1. KPSe2S (Immm): r2SCAN+rVV10 electron density-of-states effective mass 2.1 m0, effective density of states in the conduction band at 300 K 7.4e+19 cm^-3, energy separation to the next conduction band 0.25 eV, hole mass 0.82 m0, density-of-states mass m_d* for holes 2.8 m0, effective DOS N_v (T = 300 K) 1.2e+20 cm^-3
2. K7Cu3O8 (P-1): r2SCAN electron density-of-states effective mass 12 m0, effective density of states in the conduction band at 300 K 1e+21 cm^-3, energy separation to the next conduction band 0.03 eV, hole mass 17 m0, density-of-states mass m_d* for holes 13 m0, effective DOS N_v (T = 300 K) 1.2e+21 cm^-3
3. C14H8N2 (P21/c): r2SCAN+rVV10 electron density-of-states effective mass 4.5 m0, effective density of states in the conduction band at 300 K 2.4e+20 cm^-3, energy separation to the next conduction band 0.00 eV, hole mass 5.8 m0, density-of-states mass m_d* for holes 4.9 m0, effective DOS N_v (T = 300 K) 2.7e+20 cm^-3
4. Na2NiSi4O10 (P-1): r2SCAN+U electron density-of-states effective mass 2.6 m0, effective density of states in the conduction band at 300 K 1e+20 cm^-3, ΔE to next CB (same spin) 0.30 eV, opposite-spin CB edge relative to the overall CB minimum 0.62 eV, hole mass 26 m0, density-of-states mass m_d* for holes 10 m0